[DFT-r2SCAN] LaYRuPd [#216]: Bader volume averaged over La sites = 20.7 Å^3, Bader volume averaged over Y sites = 15.5 Å^3, Bader volume averaged over Ru sites = 27.1 Å^3, Bader volume averaged over Pd sites = 24.4 Å^3
[DFT-r2SCAN] RhPdZn2 [P4/mmm]: Bader volume averaged over Rh sites = 16.3 Å^3, Bader volume averaged over Pd sites = 16.5 Å^3, Bader volume averaged over Zn sites = 10.8 Å^3